DFT results

one W adatom on free-standing monolayer 1H-MoS2 with two S vacancies, one per face at the closest possible separation, under 6% biaxial tensile strain, relaxed adsorbed position, 79 atoms per periodic cell of the sheet | r2SCAN+rVV10 | HOMO energy relative to the vacuum level on the atom's side -5.52 eV | ε_LUMO relative to E_vac on the atom's side -5.24 eV
ionizing collision of an electron with a free CF3CHFCF3 molecule producing CF3CHFCF2 + F⁺ + 2e, parent molecule: 1,1,1,2,3,3,3-heptafluoropropane | PBE0-D3(BJ)//ωB97X-D3(BJ) | thermodynamic threshold (T = 0 K) 22.55 eV
amorphous InGaZnO4 with 6.9 OH groups per square nanometer, reaction O-MoO2Cl* + H2O → O-MoO2(OH)* + HCl (co-reactant's ligand exchange; following O-H* + MoO2Cl2 → O-MoO2Cl* + HCl; the grafted Mo is bonded to one O and one OH of the surface), lateral cell area of 1.16 nm² | r2SCAN+rVV10 (remark: one patch of a glass that a learned potential made) | ZPE(adsorbed state before reaction) − ZPE(separated reactants) 0.09 eV | ZPE correction to the reaction energy, separated reactants → separated products -0.05 eV
gas-phase dissociative electron attachment e⁻ + Si(nBu)Cl2 → Si(nBu)Cl⁻ + Cl | B2GP-PLYP-D3(BJ)//ωB97X-D3(BJ) (remark: not checked against measurements) | thermodynamic threshold (T = 0 K) 2.53 eV
indium zinc oxide (amorphous, 1 In per 2 Zn), Zn atom (bonded to 5 O at 1.96 to 2.34 Å), pristine structure from quench run 2 | r²SCAN (remark: such values missed their lab check; a learned potential made the glass) | ⁶⁷Zn quadrupole coupling C_Q (eQV_zz/h) -18.0 MHz | quadrupole asymmetry parameter η 0.53
breaking of the silicon-silicon bond in Si(SiH3)2(OH)-SiH3 (a molecular model of silicon) by HF under aqueous conditions, 1 further explicit water, etchant at 1 mol/L, associative path | B3LYP-D4/C-PCM (remark: this method missed its lab check; a lower path may exist) | Gibbs free energy increase at 25 °C between the two points that define the ωB97M-V barrier 144.8 kJ mol⁻¹
gas-phase reaction TaCl5 + NH3 → TaCl4(NH2) + HCl | r2SCAN-D4//PBE0-D3(BJ) (remark: not checked against measurements; the barrier from the reactants' complex may be much higher) | ΔH‡ (298 K), one step, relative to separated reactants 20.9 kJ mol⁻¹
amorphous HfO2 with 6.7 OH per nm², reaction SnCl4 → SnCl3* + Cl*, 1.19 nm² cell, gas at 10 Pa | transition-state theory on HSE06-D3(BJ)//r2SCAN+rVV10 (remark: r2SCAN+rVV10 missed its lab check on sticking probabilities; one patch of a glass that a learned potential made; the product can fall back, so it assumes a further step that takes 1 s) | log10 of the site-normalised net rate (s⁻¹) at 150 °C, parallel reactions not considered -4.7 | log10 of the site-normalised net rate (s⁻¹) at 250 °C, parallel reactions not considered -3.8 | log10 of the site-normalised net rate (s⁻¹) at 350 °C, parallel reactions not considered -3.2 | log10 of the site-normalised net rate (s⁻¹) at 450 °C, parallel reactions not considered -2.8
a-SiO2 surface, OH coverage 4.1 nm⁻², etch step (*O)3Si(OH) + HCl(g) → (*O)2SiCl(OH) + *OH (HCl breaking the Si-O back bond), Si site, starting Si-O bonds (Å): 1.60, 1.63, 1.64, 1.64, cell 1.45 nm² | transition-state theory on HSE06-D3(BJ)//r2SCAN+rVV10 (remark: r2SCAN+rVV10 missed its lab check on barriers; one patch of a glass that a learned potential made; one site of one small amorphous model; the surface is metastable, as it has a lower form) | log10 of the reaction rate per free site (s⁻¹) from the gas at 1 Torr and 25 °C -16.1 | log10 of the reaction rate per free site (s⁻¹) from the gas at 1 Torr and 250 °C -8.2 | log10 of the reaction rate per free site (s⁻¹) from the gas at 1 Torr and 600 °C -3.9 | log10 of the unimolecular rate constant in s⁻¹ at 25 °C, adsorbed state to transition state -12.3 | log10 of the unimolecular rate constant in s⁻¹ at 250 °C, adsorbed state to transition state -2.0 | log10 of the unimolecular rate constant in s⁻¹ at 600 °C, adsorbed state to transition state 3.4
the aqueous cleavage of the Si-Cl bond of SiCl2(OH)-Cl by water (helped by HF), 3 further explicit waters, etchant at 1 mol/L, associative path | r2SCAN-D4/SMD//B3LYP-D4 (remark: this method missed its lab check) | ΔG‡ at 25 °C (maximum rise in G from the reactants or any prior on- or off-path minimum) 55.1 kJ mol⁻¹ | log10 of the pseudo-first-order Eyring rate constant per bond in s⁻¹ at 25 °C and 1 mol/L etchant 3.1
Al0.75Sc0.25N (wurtzite), Zn content 8.33% and Si content 8.33% of cation sites, no applied stress, one quasirandom Al28Sc12Si4Zn4N48 supercell, single-domain homogeneous reversal by way of the h-BN-type structure | r2SCAN+rVV10 (remark: not checked against measurements) | ferroelectric switching barrier 154.7 meV per formula unit | energy of the switched state referenced to the as-built state, dopants staying on the same sites 9.6 meV per formula unit | ferroelectric polarization P_s along c, half of the total reversal 2P_s 117.6 μC cm⁻²
B-Nb2O5 (C2/c, no. 15) | r2SCAN+rVV10//rev-vdW-DF2 (remark: not checked against measurements; has imaginary modes) | Δ_fH at T = 298 K, harmonic, referenced to Nb(s) + O2(g) at p(O2) = 1 bar -2.921 eV atom⁻¹
CH3C(CH3)C(CH3)CH3 adsorbed on the Al-terminated RuAl(100) surface | r2SCAN+rVV10//rev-vdW-DF2 (remark: the same calculation in rev-vdW-DF2 missed its lab check) | surface binding energy of the adsorbate, E_b (negative if bound) -0.45 eV | E_f (vs. CH4(g), H2(g)) 4.60 eV
indium gallium oxide (amorphous, 1 In per 1 Ga), O atom (bonded to 3 In at 2.07 to 2.08 Å), pristine structure from quench run 2 | r2SCAN with semicore states (remark: such values missed their lab check; a learned potential made the glass) | ¹⁷O quadrupolar coupling constant C_Q 5.37 MHz
cubic perovskite TiSrO3, copper dopant on a strontium site | DD-RSH-CAM (remark: this method missed its lab check) | highest stable charge state 1 e | minimum stable charge q_min -1 e
Si_Mo substitutional defect at the coincidence-site interface of tetragonal-phase MoSi2(110) and N-terminated WC-structured TaN(0001), antisite coverage of 1 per 0.71 nm², lattice matching 4:9 (surface cells), θ = 0.1°, ε(TaN) = 2.8%, 2.5% | r²SCAN (remark: not checked against measurements; an idealized interface, with no sites tried inside the TaN; the host has moments that may be an artifact; the fracture surfaces are metastable) | E_seg^FS, antisite from bulk MoSi2 to the MoSi2 fracture surface (negative = binding) -6.99 eV